r2SCAN+rVV10 gives HfCuGa2 in Cmcm, orthorhombic a density of states within about 0.2 eV of the Fermi level of 0.430 states/eV per atom.
DFT (r2SCAN) gives ZrTe in P-6m2 (-1.5% uniaxial strain along [1-100]) a mean transverse strain of 0.431 %.
DFT (r2SCAN) predicts that Co4Ga3Pb in R-3m, rhombohedral has a volume of 13.3 Å³ per atom.
DFT (PBEsol) gives K2SiH6 in Fm-3m a Poisson's ratio (Hill average) of 0.251, a longitudinal speed of sound in a polycrystal of 4.795 km/s, a transverse speed of sound in a polycrystal of 2.764 km/s and an elastic Debye temperature of 395.6 K.
r2SCAN+rVV10 gives Ge2Sn7C3 in Cm, monoclinic (remark: doubtful: it includes the strain energy of another functional's geometry) a formation energy of 0.58 eV per atom.
mBEEF gives Mo4CrMn3 in P4/mmm, tetragonal (+1% biaxial strain in the (001) plane) (remark: doubtful) a magnetic moment of 0.59 μB per atom.
DFT (PBEsol) predicts that BaFeRhO6 in P312, trigonal (remark: doubtful) has an elastic constant C13 of 57.43 GPa, an elastic constant C33 of 107.6 GPa, an elastic constant C44 of 33.49 GPa, a largest spin moment on one atom of 1.775 μB, a Poisson's ratio (Hill average) of 0.332 and a longitudinal speed of sound in a polycrystal of 5.346 km/s.
DFT (r2SCAN) gives ordered Ge1.5Si1.5C2 in R3m, rhombohedral (at 1 GPa) a density of states within about 0.2 eV of the Fermi level of 0.197 states/eV per atom.
EAM (force field) predicts that CoPt7 in Fm-3m, cubic has a shear modulus (Hill average) of 76.29 GPa, a Young's modulus (Hill average) of 210.4 GPa, an elastic constant C11 of 361.1 GPa, an elastic constant C12 of 254.4 GPa, an elastic constant C44 of 96.94 GPa and a Poisson's ratio (Hill average) of 0.379.
PBEsol+DMFT predicts that MnPd3Zn4 in P4/mmm, tetragonal has a largest lasting moment of a d shell in the paramagnet of 2.915 μB and a largest instantaneous moment of a d shell of 3.160 μB.
DFT (LDA) gives hexagonal diamond silicon in P63/mmc, hexagonal (+2.25% shear strain between [0001] and [1-100]) (remark: doubtful: the gap is so narrow that the bands may be inverted) an electron effective mass of 0.27 electron masses. In the lab, unstrained Si (phase not stated) shows an electron mass of 0.19 m_e (lowest value of the anisotropic mass).
DFT (PBEsol) gives half-Heusler HfPtPb in F-43m a Poisson's ratio (Hill average) of 0.318, a longitudinal speed of sound in a polycrystal of 3.854 km/s, a transverse speed of sound in a polycrystal of 1.990 km/s and an elastic Debye temperature of 237.6 K.
hybrid DFT (HSE06) gives WC2 in R-3m a density of states within about 0.2 eV of the Fermi level of 0.219 states/eV per atom, a mean Fermi velocity of 10.79 10⁵ m/s, a shear modulus (Hill average) of 180.4 GPa, a Young's modulus (Hill average) of 472.8 GPa, an elastic constant C11 of 837.0 GPa and an elastic constant C12 of 165.2 GPa.
DFT (PBEsol) gives AlSiGe2C3N in Pm, monoclinic a volume of 11.2 Å³ per atom.
DFT (LDA) predicts that Hf3Al in Pm-3n, cubic has a density of states within about 0.2 eV of the Fermi level of 0.985 states/eV per atom.
BLYP predicts that Mn3Pt in Pm-3n, cubic (spins 120° order) (remark: doubtful: it includes the strain energy of another functional's geometry) has an energy relative to the parallel start of -107.0 meV per Mn atom.